Simulation summary

## wurtzite ZnO, Sn(Zn)-V(Zn) associate, charge state 0
DFT-r2SCAN results
net atomic charge from Bader analysis for one Zn atom 3.5 Å from the center of the defect: 1.28 e
net atomic charge from Bader analysis for one Zn atom 4.1 Å from the center of the defect: 1.27 e
net atomic charge from Bader analysis for one Zn atom 4.2 Å from the center of the defect: 1.27 e
net atomic charge from Bader analysis for one O atom 4.3 Å from the center of the defect: -1.26 e
average net Bader charge of 2 zinc atoms at a distance of 4.3 Å from the defect centre: 1.27 e